DFT results

formula; space group; case; functional; remark; ε_s
Rb2PdC2; P-3m1; on the lattice of K2PdC2; DFT-LDA; -; 9.8
CdGeBr6; R3; -; PBE+D3(BJ); -; 8.5
Rb2Ni3S4; Fmmm; -; GGA-PBEsol; doubtful; 10.2
monoclinic ordered Sn0.25Ge0.5Si0.25O2; P2/m; -; GGA-PBEsol; -; 13.2